{"compound": "substrate-free HfO2 film with a thickness of 5 cation layers, cut parallel to the (111) plane of the polar Pca21 crystal", "system": "polar axis ∥ c, 1 (3 O → 2 N)/45 Å² per face", "method": "r2SCAN+rVV10", "remark": "not checked against measurements; includes the effect of the field from its faces' net charge", "excess stress per face along the cell's 7.11 Å edge (positive if tensile) [N/m]": 3.55, "excess stress per face perpendicular to the cell's 7.11 Å edge (positive if tensile) [N/m]": 0.70, "magnitude of the shear excess stress per face along the cell's 7.11 Å edge [N/m]": 0.44}